DFT results

compound & symmetry & case & functional & remark & ΔHf [eV atom⁻¹] \\
\hline
SnSiGe2 & P3m1 & - & DFT (PBEsol) & - & 0.09 \\
TiNbGe2 & Cmmm & - & DFT (r2SCAN) & - & -0.36 \\
Ni8GeSi7 & Pm & - & DFT (PBEsol) & doubtful: it includes the strain energy of another functional's geometry & -0.55 \\
FePSe3 & R-3 & - & SevenNet-l3i5 (machine-learned potential) & doubtful: it includes the strain energy of another functional's geometry & -0.13 \\
WReS2Te2 & Pm & - & r2SCAN+rVV10 & doubtful: it includes the strain energy of another functional's geometry & -0.37 \\
Ba3SrRu2O9 & P-3m1 & - & DFT (PBEsol) & - & -2.15 \\
TlNiAlF6 & P-31c & - & PBE+U & - & -2.81 \\
Ti3V3C2N4 & C2/m & - & PET-OMat-S (machine-learned potential) & - & -1.18 \\
In3B2As5 & R3m & - & DFT (PBE) & doubtful: it includes the strain energy of another functional's geometry & 0.20 \\
Hf2Zr3O10 & C2/m & - & DFT (r2SCAN) & - & -3.79 \\
MgZnIn4O8 & F-43m & - & DFT (r2SCAN) & - & -1.98 \\
SnSi2Ge3 & Cm & Cm ordering, 44% unlike pairs & DFT (PBEsol) & - & 0.07 \\